{"formula": "HfO2 in the polar orthorhombic Pca2_1 structure with Al replacing 3.12% and Y replacing 3.12% of the cations, charge-balanced by vacancies on 1.56% of the O sites", "case": "0 GPa, Hf30AlYO63 quasirandom supercell, single configuration", "xc": "r2SCAN+rVV10", "mean Bader charge on Al atoms [e]": 2.58, "mean Bader charge on Hf atoms [e]": 2.73, "mean Bader charge on Y atoms [e]": 2.25, "mean Bader charge on O atoms [e]": -1.38}
{"formula": "polar orthorhombic (Pca21) ZrO2 with Al on 12.5% of the cation sites and compensating vacancies on 3.12% of the O sites", "case": "(111) film at 0% biaxial strain, one quasi-random Zr28Al4O62 cell", "xc": "r2SCAN+rVV10", "remark": "the polar phase is strongly distorted", "mean Bader charge on Al atoms [e]": 2.59, "mean Bader charge on Zr atoms [e]": 2.68, "mean Bader charge on O atoms [e]": -1.38}
{"formula": "layered hexagonal phase of AlN containing zinc at 8.33% and hafnium at 8.33% of the cation sites, constrained to stay flat", "case": "epitaxial constraint: wurtzite-phase (0001), biaxial strain +2%, single quasirandom configuration, Al40Zn4Hf4N48", "xc": "r2SCAN+rVV10", "mean Bader charge on Al atoms [e]": 2.52, "mean Bader charge on Zn atoms [e]": 1.13, "mean Bader charge on Hf atoms [e]": 2.34, "mean Bader charge on N atoms [e]": -2.39}
{"formula": "layered hexagonal (held flat) Al0.75Sc0.25N with compensating vacancies on 2.08% of the cation sites and on 2.08% of the N sites", "case": "0 GPa, Al35Sc12N47 quasirandom supercell, single configuration", "xc": "r2SCAN+rVV10", "mean Bader charge on Al atoms [e]": 2.51, "mean Bader charge on Sc atoms [e]": 1.87, "mean Bader charge on N atoms [e]": -2.35}
{"formula": "rock salt AlN with Si on 4.17% of the cation sites and C on 4.17% of the anion sites", "case": "stress-free, one quasi-random Al46Si2C2N46 cell", "xc": "r2SCAN+rVV10", "mean Bader charge on Al atoms [e]": 2.54, "mean Bader charge on Si atoms [e]": 3.11, "mean Bader charge on C atoms [e]": -3.18, "mean Bader charge on N atoms [e]": -2.54}
{"formula": "layered hexagonal phase of AlN containing calcium at 8.33% and hafnium at 8.33% of the cation sites, constrained to stay flat", "case": "epitaxial constraint: wurtzite-phase (0001), biaxial strain -3%, single quasirandom configuration, Al40Ca4Hf4N48", "xc": "r2SCAN+rVV10", "mean Bader charge on Al atoms [e]": 2.50, "mean Bader charge on Ca atoms [e]": 1.37, "mean Bader charge on Hf atoms [e]": 2.35, "mean Bader charge on N atoms [e]": -2.40}
{"formula": "zinc blende AlN with Li on 4.17% of the cation sites and Si on 8.33% of the cation sites", "case": "stress-free, one quasi-random Al42Si4Li2N48 cell", "xc": "r2SCAN+rVV10", "mean Bader charge on Al atoms [e]": 2.49, "mean Bader charge on Li atoms [e]": 0.87, "mean Bader charge on Si atoms [e]": 3.14, "mean Bader charge on N atoms [e]": -2.48}
{"formula": "rock salt Al0.75Sc0.25N with Zn on 8.33% of the cation sites and Ti on 8.33% of the cation sites", "case": "stress-free, one quasi-random Al28Sc12Ti4Zn4N48 cell", "xc": "r2SCAN+rVV10", "mean Bader charge on Al atoms [e]": 2.53, "mean Bader charge on Sc atoms [e]": 1.89, "mean Bader charge on Zn atoms [e]": 1.15, "mean Bader charge on Ti atoms [e]": 2.09, "mean Bader charge on N atoms [e]": -2.22}
{"formula": "rock salt AlN with Li on 4.17% of the cation sites and Ta on 4.17% of the cation sites", "case": "stress-free, one quasi-random Al44Li2Ta2N48 cell", "xc": "r2SCAN+rVV10", "mean Bader charge on Al atoms [e]": 2.54, "mean Bader charge on Ta atoms [e]": 2.67, "mean Bader charge on Li atoms [e]": 0.88, "mean Bader charge on N atoms [e]": -2.48}
{"formula": "cubic rocksalt (B1) AlN with strontium and germanium substituting 8.33% and 8.33% of the cations, respectively", "case": "0 GPa, Al40Sr4Ge4N48 quasirandom supercell, single configuration", "xc": "r2SCAN+rVV10", "mean Bader charge on Al atoms [e]": 2.52, "mean Bader charge on Ge atoms [e]": 2.08, "mean Bader charge on Sr atoms [e]": 1.38, "mean Bader charge on N atoms [e]": -2.39}
{"formula": "layered hexagonal phase of AlN containing calcium at 16.7% and silicon at 16.7% of the cation sites, constrained to stay flat", "case": "epitaxial constraint: wurtzite-phase (0001), biaxial strain +2%, single quasirandom configuration, Al32Ca8Si8N48", "xc": "r2SCAN+rVV10", "mean Bader charge on Al atoms [e]": 2.51, "mean Bader charge on Ca atoms [e]": 1.38, "mean Bader charge on Si atoms [e]": 3.11, "mean Bader charge on N atoms [e]": -2.42}
{"formula": "zinc blende AlN with In on 16.7% of the cation sites and Y on 16.7% of the cation sites", "case": "stress-free, one quasi-random Al32In8Y8N48 cell", "xc": "r2SCAN+rVV10", "mean Bader charge on Al atoms [e]": 2.48, "mean Bader charge on Y atoms [e]": 1.96, "mean Bader charge on In atoms [e]": 1.47, "mean Bader charge on N atoms [e]": -2.23}